First-principles data

1. BaBi2Al2O7 [R32], +1.5% biaxial strain in the (0001) plane: TASK calculated smallest direct gap 5.045 eV